First-principles data

Compound  Functional  Mo–N distance in the transition state, breaking bond [Å]  TS imaginary mode frequency with a frozen slab (absolute value) [cm^-1]  net Bader charge of the adsorbate at the transition state [e]  Zero-point vibrational energy correction to the forward reaction barrier [eV]
reaction Mo(HN(CH3)2)N* → MoN* + HN(CH3)2* on Mo/N-terminated β-Mo2N(001)  rev-vdW-DF2  3.07  118  -0.48  -0.09